substitutional C on the O site plus added H near the a-SiO2/a-InGaZnO4 heterointerface (interface model 2), 3.4 Å into the amorphous InGaZnO4 from interface 2 by HSE06 (remark: one site in one model; shallow levels aren't counted; the passivant doesn't stay bonded at the defect; includes a wider rearrangement of the stack) -> stable charge state q at E_F = E_V (amorphous InGaZnO4) 7 e, stable charge state at the CBM of amorphous InGaZnO4 -1 e
substitutional aluminum (Al_Ga) near the interface in an amorphous Al2O3-on-InGaZnO4 stack, both layers amorphous, 2.2 Å into the amorphous InGaZnO4 from interface 1, at a site bonded to 5 O by r2SCAN (remark: one site in one model; shallow levels aren't counted; includes a wider rearrangement of the stack) -> stable charge state q at E_F = E_V (amorphous InGaZnO4) 2 e, stable charge state at the CBM of amorphous InGaZnO4 0.00 e